Simulation summary

At the r²SCAN level, N vacancy close to the GaN(1-100)/SiO2 interface (4.4 Å into the GaN from interface 2, at a site bonded to 4 Ga) (remark: one site in one model; shallow levels aren't counted) shows a stable charge state at the VBM of GaN of 1 e and a charge state with the lowest formation energy for E_F at the CBM of GaN of 0.00 e.